Simulation summary

Q: What does a mean-field microkinetic model on rev-vdW-DF2 (worse than guessing on published processes) give for thermal ALD growth of Rh on Rh(111) from alternating pulses of [Rh(Me-amd)(CO)₂] and H₂ (doses: 10 Pa for 2 s then 100 Pa for 10 s, with 5 s purges, Me-amd: N,N'-dimethylacetamidinate) (remark: this model missed its lab check; the model has no sink for the precursor's carbon, so any that stays limits growth; unlimited, CVD-like growth from an endless supply of gas, with solid C favoured)?
A: The net Rh deposition per ALD cycle at 300 °C is 3.0 atoms/nm² and the net Rh deposition per ALD cycle at 400 °C is 28 atoms/nm².

Task: estimate the a mean-field microkinetic model on r²SCAN+rVV10//rev-vdW-DF2 (worse than guessing on published processes) result for thermal ALD of RhSi on Si-terminated MnP-type RhSi(011) (axes b < a < c) from Rh(acac)3, then SiH2I2 (doses: 10 Pa for 2 s then 100 Pa for 10 s, with 5 s purges, acac: acetylacetonate) (remark: this model missed its lab check; growth from the precursor alone may be false; the model has no sink for the precursor's carbon, so any that stays limits growth; some by-products' volatility is assumed; no growth of RhSi, with solid C favoured; that may be false, as this functional puts deposition too far uphill; not yet steady).
Answer: net Rh deposition per ALD cycle at 100 °C 0.00 atoms/nm², net Si deposition per ALD cycle at 100 °C 0.00 atoms/nm², net Rh deposition per ALD cycle at 200 °C 0.00 atoms/nm² and net Si deposition per ALD cycle at 200 °C 0.00 atoms/nm²